formula & symmetry & theory & result \\
\hline
Cr3 Mn1 O24 P6 & P1, #1 & DFT-HSE06 & calculated direct gap Eg^dir 1.12 eV \\
C₁₄H₅AsO₅S₂W & P1̄, #2 & r²SCAN+rVV10 & formation energy from the elements -0.19 eV atom⁻¹ \\
H12 K2 N6 Sn1 & R3̄, #148 & DFT-r2SCAN & bandgap pressure coefficient αP 162 meV/GPa; calculated V(dE_g/dV) -1.98 eV; calculated logarithmic volume derivative of the minimum direct bandgap -1.98 eV; bulk modulus B 12.2 GPa \\
Ni3 Sb1 Zn2 & P3̄m1, #164 & DFT-r2SCAN & reflectance dip wavelength 410 nm; dip reflectivity R_dip 32 % \\
Ba2LuCu3O6 & P4/mmm & DFT-r2SCAN & energy above the convex hull 1 meV per atom; cohesive energy Ec 5.21 eV atom⁻¹; mass density 7.02 g/cm^3 \\
Ba4 F1 O3 & Pm3̄m, #221 & DFT-r2SCAN & imaginary part of the interband dielectric function at 0.5 eV 3.4; imaginary part of the interband dielectric function at 0.75 eV 2.2; imaginary part of the interband dielectric function at 1 eV 0.73; imaginary part of the interband dielectric function at 1.25 eV 0.69; imaginary part of the interband dielectric function at 1.5 eV 0.55; imaginary part of the interband dielectric function at 2 eV 0.11 \\
RaSeS2 & P-421m & r²SCAN+rVV10 & energy above the convex hull 0.0 meV per atom; cohesive energy Ec 3.89 eV atom⁻¹; mass density 5.67 g/cm^3; energy of formation including the spin-orbit interaction -1.256 eV atom⁻¹ \\
Mo1 Pt1 V2 & P4/mmm, #123 & DFT-r2SCAN & modulus of the V atomic spin moment with SO coupling 1.06 μB; modulus of the Mo atomic spin moment with SO coupling 0.62 μB; modulus of the Pt atomic spin moment with SO coupling 0.14 μB; total spin magnetization with SOC 1.75 μB per formula unit \\
Cs2CaCdBi2 & P-4m2 & DFT-HSE06 & calculated direct gap Eg^dir 0.86 eV; calculated band gap with SOC 0.24 eV; calculated minimum direct band gap with spin-orbit coupling 0.36 eV \\
Ge3 Ir4 Y2 Zr1 & P4̄m2, #115 & DFT-r2SCAN & bulk modulus B0 167 GPa \\
La6Sb5Te & C2/m & r²SCAN+rVV10 & DOS(EF) (with SOC) 0.24 per eV per atom \\
Cr1 Fe2 & I4/mmm, #139 & DFT-r2SCAN & mean Bader charge on chromium atoms 0.37 e; mean Bader charge on iron atoms -0.19 e \\
Cu3 F4 H2 O2 & P2₁/c, #14 & DFT-r2SCAN & electron effective mass in a direction tilted 18 degrees from the perpendicular to the ab plane 6.8 m_0; effective electron mass at 18° to the a direction 22 m_0; effective electron mass in the b direction 29 m_0 \\
Ba2SrAu & Cmcm & DFT-r2SCAN & saturation magnetisation μ_0M_s 0.022 T; spin polarisation at the Fermi level 26 % \\
NH4BeF3 & P21/c & r²SCAN+rVV10 & principal EFG component Vzz at the N site 0.92 ×10²¹ V/m²; N quadrupolar asymmetry parameter ηQ 0.33; magnitude of the N quadrupole coupling constant 0.453 MHz; maximum nitrogen nuclear quadrupole resonance (NQR) frequency 0.377 MHz; principal EFG component Vzz at the Be site -0.34 ×10²¹ V/m²; Be quadrupolar asymmetry parameter ηQ 0.71 \\
As4 Ca2 Cu3 Mg1 & P4̄m2, #115 & DFT-r2SCAN & number of 3d electrons per copper atom in filled states 9.8; Cu 3d-band center vs. EF (occupied states) -3.37 eV; number of 4s electrons per arsenic atom in filled states 1.8; As 4s-band center vs. EF (occupied states) -11.41 eV; number of 4p electrons per arsenic atom in filled states 4.4; As 4p-band center vs. EF (occupied states) -3.62 eV \\